DFT results

PET-OMat-S (machine-learned potential) run on KBiTi2O6 (space group P4/mmm, tetragonal) finished: average volume per atom = 12.2 Å3/atom